Calculated properties

Li$_{5}$PuO$_{6}$ (C2/m, no. 12) was studied in r2SCAN shifted to the HSE06 gap, where its energy at which direct absorption first reaches 1 per micrometre equals 3.33 eV, its calculated excess of the optical onset over the energy gap equals 0.28 eV, its energy at which direct absorption first reaches 10 per micrometre equals 3.50 eV, its direct absorption coefficient at 589 nm equals 0.00 per μm and its ideal solar cell efficiency η (thickness L = 0.5 μm, direct absorption) equals 2.0 %.
Within r²SCAN, Hf3Zr3ZnSb2 (P-62m) is found to have an Im ε$_{inter}$ at ħω = 3 eV of 13 and an Im ε$_{inter}$ at ħω = 5 eV of 8.6.
CuZn$_{2}$Ga (P4/mmm, no. 123) was studied in r²SCAN, where its optical reflectivity R at 450 nm equals 74 %, its optical reflectivity R at 550 nm equals 71 %, its optical reflectivity R at 633 nm equals 74 % and its optical reflectivity R at 650 nm equals 74 %.
Within r²SCAN, Ti$_{3}$Ni$_{2}$Zn$_{3}$ (P$\bar{6}$2m, no. 189) is found to have a color coordinate L* of 80, a CIELAB a* (+ red, − green) of 0.00, a CIELAB b* (+ yellow, − blue) of 5 and a metric chroma C*$_{ab}$ of 5.